Computed values

C1 Ti2 [R-3m, No. 166], P-for-C substitution (P_C), on 1 of 12 sublattice sites / LDA / density of states within about 0.4 eV of the Fermi level 0.677 states/eV per atom
Mg3Y3IrPt2 [P31m], neutral Mg-on-Y antisite, 27-atom cell / v2-sregTM / density of states within about 0.4 eV of the Fermi level 0.606 states/eV per atom
TaWMoP3 [P-6m2], Nb substituting for Ta (site 1 of 2), 1 in 6 / SCAN+rVV10 / density of states within about 0.4 eV of the Fermi level 0.412 states/eV per atom
Ga3 Pt1 Sn2 Y3 [P31m, No. 157], neutral missing Sn atom (v_Sn), 27-atom supercell / HSE / density of states within about 0.4 eV of the Fermi level 0.368 states/eV per atom
cubic ZrC, Ce-for-Zr substitution (Ce_Zr), on 1 of 16 sublattice sites / LDA / density of states within about 0.4 eV of the Fermi level 0.204 states/eV per atom
CaMo6S8 [R-3] / rev-vdW-DF2 / density of states within about 0.4 eV of the Fermi level 0.541 states/eV per atom
In1 Pd2 Zn1 [P4/mmm, No. 123] / r2SCAN+D3(BJ) / density of states within about 0.4 eV of the Fermi level 0.364 states/eV per atom
Zn3GeSb4 [I-42m], neutral Zn vacancy (site 1 of 2), 32-atom cell / LDA / density of states within about 0.4 eV of the Fermi level 0.474 states/eV per atom